DFT results

crystal  space group  system  functional  remark  result
magnesium mercury selenide (MgHg₂Se₃)  Imm2, #44  native Hg interstitial, in the growth that favours it most  r2SCAN+rVV10 with HSE06 band edges  further charges may be stable  formation energy with the Fermi level at midgap 0.32 eV
Ba2Mg6RhZn  R-3m  -  DFT-r2SCAN  -  g(E_F) 0.56 per eV per atom